DFT results

formula; space group; method; result
La3Os; No. 167; DFT (r2SCAN); net magnetic moment μ 0.00 μB per atom
CsAlS2; No. 15; DFT (r2SCAN); r2SCAN-calculated ε_inf 3.25
SrGa2P2; P63/mmc; DFT (r2SCAN); ΔE_f -0.79 eV per atom
AgGa3As2S2; No. 115; hybrid DFT (HSE06); ΔE_f -0.51 eV per atom